DFT results

| Formula | Symmetry | Case | Functional | Remark | Result |
|---|---|---|---|---|---|
| amorphous 1:1:2 indium-gallium-zinc oxide | - | O atom (bonded to 1 In, 1 Ga and 1 Zn; 2.44 Å from the defect) at an O vacancy with one H 2.1 Å away (charge -1; as H on metal; the missing O was bonded to 2 Ga and 1 Zn; the metals nearest to the vacant site are Ga at 1.4 Å, Ga at 1.4 Å, Zn at 2.1 Å, In at 3.1 Å and Zn at 3.1 Å) | r2SCAN meta-GGA | not checked against measurements; a learned potential made the glass; metals trap two of the electrons, and in HSE06 such forms are almost never as stable as charge +1; without the cell's charged background, about 0.2 eV higher per unit of positive charge; with the core hole its sign may differ | initial-state O 1s binding-energy shift (relative to its element's mean in the defect-free film) -0.38 eV; initial-state O 1s binding-energy shift (relative to the same atom without the defect) -0.08 eV |
| HCHO adsorbed on Ru(0001) precovered with 9.8 CO per nm² | - | 1.02 nm² cell | rev-vdW-DF2 | - | net Bader charge on the adsorbate 0.06 e; work function change on adsorption -0.61 eV; highest harmonic wavenumber of the adsorbate 3024 cm-1 |
| clean Rh(111) | - | surface Rh atom (bonded to 9 Rh, and to Si of the adsorbate; 0.1 Å above the adsorbate-free surface's top heavy atom; one of 2 alike) beside reacted SiH2 (split into SiH (on Rh) and H (on Rh)), areal coverage of 1.01 per square nanometer | r2SCAN+rVV10 | other products may be lower | shortest bond length Rh-Rh 2.62 Å; longest bond length Rh-Rh 2.82 Å; bond length Rh-Si (to the adsorbate) 2.28 Å |
| clean ($\bar{1}$11)-oriented monoclinic HfO$_2$ surface | - | surface O atom (bonded to 2 Hf, and to Ti of the adsorbate; level with the adsorbate-free surface's top heavy atom; one of 2 alike) beside the adsorbed product of the step TiCl3* → TiCl2* + Cl* (earlier: TiCl4 dissociates at its bond to Cl), areal coverage of 0.76 per square nanometer | HSE06 ΔSCF on r2SCAN+rVV10 geometries | its lab check passed, but had no case like this; the product may have lower forms | core-level O 1s binding energy (from the vacuum level of the adsorbate-free surface, calibrated to one measured line) 536.23 eV; core-level O 1s binding-energy shift (relative to the substrate's own line) 0.75 eV |
| the first transition state in the aqueous cleavage of the Si-O bond of Si(CH3)2(OH)-OSi(OH)3 (a cluster model of a low-k organosilicate) by HF with H3PO4 | - | 3 further explicit waters, etchant at 1 mol/L, its parts already together, associative path; at this point: Si-F forms and 3 H transfers | B3LYP-D4/C-PCM | - | Si-O distance (bond to the leaving group) 1.650 Å; magnitude of the imaginary frequency 156 cm-1; Si-F distance (forming bond) 2.403 Å; angle between the forming bond and the bond to the leaving group 79 degrees |
| Si/Sn-codoped HfO$_2$ in the antipolar Pbca phase, 6.25 cation% Si and 6.25 cation% Sn | - | zero pressure, one Hf$_{28}$Si$_2$Sn$_2$O$_{64}$ SQS | DFT (PBEsol) | not checked against measurements | shortest edge of the pseudocubic cell 4.971 Å; middle edge of the pseudocubic cell 5.046 Å; longest edge of the pseudocubic cell 5.183 Å |
| oxidation of the Ge–Si bond in the SiGe cluster model Ge(SiH$_3$)$_3$-SiH$_3$ by ClO⁻ in water | - | with 3 extra water molecules treated explicitly, 1 mol L⁻¹ etchant, oxidation via a multistep mechanism | ωB97M-V/SMD//B3LYP-D4 | this method missed its lab check; only the oxidant's O transfer was searched, and its Cl transfer may be much faster; ωB97M-V's barriers for Ge and SiGe are far above those from measured etch rates | gas-phase electronic part of the Gibbs energy barrier at 25 °C -79.1 kJ/mol; continuum solvation part of the Gibbs energy barrier at 25 °C 59.5 kJ/mol; zero-point part of the Gibbs energy barrier at 25 °C 10.3 kJ/mol; thermal enthalpy part of the Gibbs energy barrier at 25 °C -2.8 kJ/mol; entropic (-TΔS) part of the Gibbs energy barrier at 25 °C 63.7 kJ/mol |
| an N vacancy with added Cl near the interface of SiO2 on the polar faces of GaN | - | 1.3 Å into the GaN from interface 1, the Ga face, (0001), of GaN against SiO2 | HISS | one site in one model; the same calculation in HSE06 missed its lab check | transition level above valence band of GaN (+2/+1) 2.67 eV; transition level above valence band of GaN (+1/0) 3.04 eV |
| AlRu | Pm$\bar{3}$m, #221 | tensile axis ∥ [210], all other σ$_{ij}$ = 0 | DFT (PBEsol) | - | true tensile stress (at 15% tensile strain) 26.9 GPa |
| short-circuited Mo(111)/wurtzite Al$_{0.86}$B$_{0.14}$N(0001)/Mo(111) capacitor | - | thickness 8 cation layers, zigzag-chain ordering of the minority cation, bcc-Mo strained to the film's in-plane lattice, single domain, abrupt interfaces | r2SCAN+rVV10 | not checked against measurements | lower principal strain of the electrode to fit the film (positive if tensile) 4.2 %; higher principal strain of the electrode to fit the film (positive if tensile) 4.5 % |
| a-Ga-Zn-O (cation ratio Ga:Zn = 1:1) | - | O atom (neighbours Ga at 1.81 Å (which has 4 O), Zn at 1.98 Å (4 O), Zn at 2.01 Å (4 O); 3.98 Å from the defect) at interstitial H (charge -1; as H on metal; nearest metals Zn at 1.6 Å, Zn at 2.0 Å, Zn at 3.2 Å, Ga at 3.2 Å and Zn at 3.5 Å) | LAK ΔSCF on r2SCAN geometries | not checked against measurements; a learned potential made the glass; usually not the lowest form at this charge; without the cell's charged background, about 0.2 eV higher per unit of positive charge | core-level O 1s binding-energy shift (relative to its element's mean in the defect-free film) -0.55 eV |
| clean Ir(111) | - | band of the C-H stretch of CH3 bonded to N (the lower in wavenumber of 2 such; 3 modes per cell) at the reacting site after the step Hf(NMe2)4 → Hf(NMe2)3* + NMe2*, A$_{cell}$ = 1.0 nm² | DFT (PBEsol) | not checked against measurements; the product may have lower forms | infrared intensity (per cell, field normal to the surface) 1.0 km/mol |
| Al(CH$_3$)$_2$Cl* → Al(CH$_3$)Cl* + CH$_3$* over Al$_3$Sc(111) terminated by Al and Sc, Br precoverage 7.7 nm⁻² | - | lateral cell area: 1.16 nm² | harmonic transition-state theory on RPBE//rev-vdW-DF2 | may be too fast, as any rise to the separated fragments isn't counted | log10 of the reaction probability per collision from the gas (300 °C, if the layer doesn't block it) -34.5 |
| SiHCl$_3$ adsorbed on the silicon-terminated (112) face of tetragonal WSi$_2$ already covered with 14.5 fluorine atoms per square nanometer | - | lateral cell area: 1.24 nm² | RPBE//rev-vdW-DF2 | the same calculation in rev-vdW-DF2 missed its lab check on clean surfaces; the surface itself rearranges; the layer rearranges into a lower form than its reference; the layer has a lower arrangement that the search missed; may include a further rebuilding of the surface | adsorption energy (negative if bound) 0.26 eV; change in adsorption energy from the clean surface (positive if weaker) 0.04 eV |
| bare buckled-dimer Ge(100), p(2×2) cell, following iodine adsorption to 3.1 × 10¹⁴ cm⁻² | - | removal of one surface atom as GeI(g), A = 1.28 nm² per surface cell | RPBE//r2SCAN+rVV10 | not checked against measurements; an upper bound | removal energy (at the easiest site found, with any ligands taken from the surface) 3.05 eV |
| O interstitial near the polar-face interfaces of SiO$_2$ on 4H-SiC, model 3 | - | 4H-SiC (0001) Si-face/SiO$_2$, interface 1, 5.6 Å into the 4H-SiC, charge +2 bonded to 1 C and 2 Si, charge -2 bonded to 4 Si | r2SCAN meta-GGA | one site in one model; its depth differs with its charge; the same calculation in HSE06 missed its lab check | effective correlation energy U (charge +1) 0.50 eV |
| hydroxylated anatase TiO2(001), with 4.7 terminal OH per nm² | - | reaction O-H* + ZrCl4 → O-ZrCl3* + HCl (first ligand exchange), 1.28 nm² cell | transition-state theory on ωB97M-V//r2SCAN+rVV10 | r2SCAN+rVV10 missed its lab check on barriers | log10 of the rate constant of crossing the barrier in s⁻¹ (from the adsorbed state, 100 °C) 0.4; log10 of the rate constant of crossing the barrier in s⁻¹ (from the adsorbed state, 200 °C) 3.0; log10 of the rate constant of crossing the barrier in s⁻¹ (from the adsorbed state, 300 °C) 4.7; log10 of the rate constant of crossing the barrier in s⁻¹ (from the adsorbed state, 400 °C) 5.9 |
| Ca/Zr co-substituted wurtzite AlN with cation-site fractions of 8.33% Ca and 8.33% Zr | - | Al$_{40}$Ca$_4$Zr$_4$N$_{48}$ SQS (one configuration), (0001) film strained biaxially by +2%, homogeneous +P to -P or reverse switching through the layered hexagonal structure | DFT-LDA | the same calculation in r2SCAN+rVV10 missed its lab check; real films switch at far lower fields | intrinsic coercive field from the path's steepest slope (forward) 20.2 MV/cm; intrinsic coercive field from the path's steepest slope (backward) 19.6 MV/cm |
| bare rutile GeO2(110) | - | etch step COF2(g) → COF (on 1 O) + F (on 1 Ge) (COF2 breaking its C-F bond), 1.07 nm² cell | HSE06-D3(BJ)//r2SCAN+rVV10 | not checked against measurements; sensitive to the slab's thickness | activation barrier (from the adsorbed state) 0.84 eV; transition-state energy (relative to the separated reactants) 0.15 eV; reverse barrier 1.65 eV; overall barrier (largest rise from any state to a later one) 0.84 eV |
| sapphire (Al$_2$O$_3$) | - | complex of C replacing O and C replacing O ($\mathrm{C_{O}}$–$\mathrm{C_{O}}$), charge -1, spin 1/2, about C1 symmetry, nucleus: Al with 5 O at 1.87 to 2.05 Å and 1 C at 1.92 Å, 2.76 Å from the atom with the most spin | DD-PBE0 on HSE06 geometries | the isotropic part lacks core polarization | isotropic ²⁷Al hyperfine coupling a 172 MHz; axial ²⁷Al hyperfine coupling b (A∥ = a + 2b) 8.86 MHz |
| single Cr adatom on a freestanding 1T-PtSe$_2$ monolayer | - | - | HSE06 hybrid DFT | - | highest stable charge 1 e; lowest stable charge -1 e |
| isolated Ga atom on Cl–Si(111) with one Cl bonded to every outermost Si atom | - | - | HSE06//r2SCAN+rVV10 | the same calculation in r2SCAN+rVV10 missed its lab check on barriers; the program warned about an electronic state; may depend on the cell and k-mesh | hopping diffusion barrier in the easiest direction 0.137 eV |
| Mg at the Cu(111)/W(110) coincidence interface | - | solute replaces Cu, solute–interface distance 3.1 Å, concentration 1 atom per 1.11 nm², surface meshes matched 10:8, azimuthal rotation 5.3°, epitaxial strains in W of -0.3% and -2.3% | r2SCAN meta-GGA | not checked against measurements; an idealized interface, with no sites tried inside the W | segregation energy from a substitutional site in bulk Cu (negative if bound) -0.10 eV |
| non-crystalline Ga$_2$O$_3$ | - | Ga atom (bonded to 5 O at 1.87 to 2.09 Å) (the higher in coupling of 2 such), no defects, quench #6 | HSE06 on r2SCAN geometries | such values missed their lab check; a learned potential made the glass | quadrupole coupling C_Q of ⁷¹Ga 23.0 MHz |